{"compound": "RaRhF6", "space_group": "R-3m", "method": "GGA-PBEsol", "net magnetic moment [μB per atom]": 0.1}
{"compound": "cubic InAu₃", "space_group": "Pm3̄m", "system": "neutral interstitial nitrogen atom, supercell of 32 atoms, under gold-rich conditions", "method": "OFR2", "remark": "doubtful: it includes the strain energy of another functional's geometry", "formation energy [eV]": 2.0}
{"compound": "Ti3SnC", "space_group": "Cmcm", "system": "neutral Ti vacancy (15-fold site), 30-atom cell", "method": "GGA-PBEsol", "density of states within about 0.4 eV of the Fermi level [states/eV per atom]": 0.727}
{"compound": "tetragonal CuBa₂O₄", "space_group": "I4/mmm", "method": "r2SCAN+D3(BJ)-ATM", "formation energy [eV per atom]": -2.0}
{"compound": "tetragonal ZnCoY₂", "space_group": "P4/mmm", "method": "HSEsol", "net magnetic moment [μB per atom]": 0.2}
{"compound": "monoclinic ordered Pb₃SnTe₁.₅S₀.₅Se₂", "space_group": "Cm", "method": "SevenNet-0 (machine-learned potential)", "formation energy [eV per atom]": -0.5}
{"compound": "rhombohedral BiK₂RbI₆", "space_group": "R3", "system": "barium replacing potassium (site 1 of 2), 1-in-8 replacement", "method": "r²SCAN", "lattice constant a [Å]": 8.727, "lattice constant c [Å]": 23.06, "mean distance from the doped site to its 6 nearest neighbours [Å]": 3.465, "change in volume per atom [%]": 0.996}
{"compound": "orthorhombic CuAgCdMg", "space_group": "F222", "method": "GGA-PBEsol", "volume [Å³ per atom]": 16}
{"compound": "hexagonal MoZr₂B₆", "space_group": "P6/mmm", "system": "neutral boron self-interstitial, calculated in a cell of 27 atoms", "method": "SCAN+rVV10", "density of states within about 0.4 eV of the Fermi level [states/eV per atom]": 0.318}
{"compound": "cubic Rh₃Ti", "space_group": "Pm3̄m", "system": "chromium replacing titanium, 1-in-8 replacement", "method": "r²SCAN", "density of states within about 0.4 eV of the Fermi level [states/eV per atom]": 0.787}
{"compound": "orthorhombic Al₃Au₂RhZrHf₂", "space_group": "Amm2", "system": "titanium replacing zirconium, 1-in-4 replacement", "method": "r²SCAN", "substitution energy [eV]": 0.6}
{"compound": "monoclinic Hf₄In₂ScN₇", "space_group": "C2/m", "system": "germanium replacing indium, 1-in-4 replacement", "method": "r²SCAN", "lattice constant a [Å]": 14.07, "lattice constant b [Å]": 3.214, "lattice constant c [Å]": 7.944, "mean distance from the doped site to its 6 nearest neighbours [Å]": 2.381, "change in volume per atom [%]": 0.335}
{"compound": "Pd5Au2Cu", "space_group": "Pbam", "system": "Ni substituting for Pd (site 3 of 3), 1 in 20", "method": "r2SCAN+rVV10", "remark": "doubtful", "net spin moment of the cell [μB]": 1.687}
{"compound": "TiCoAl", "space_group": "P-62m", "method": "PBEsol+DMFT", "largest lasting moment of a d shell in the paramagnet [μB]": 0.290, "largest instantaneous moment of a d shell [μB]": 1.617, "mass enhancement of the quasiparticles": 1.447}
{"compound": "Sr2Ca4La", "space_group": "P3m1", "system": "(11-20) surface, 7.8 Å film", "method": "HSE", "remark": "doubtful: it includes the strain energy of another functional's geometry", "surface energy [J/m²]": 0.4}
{"compound": "(101̄0)-oriented hexagonal Pd₃Ca₂Sb surface", "space_group": "P6₃/mmc", "system": "14.5 Å slab", "method": "HSE", "work function [eV]": 2.8}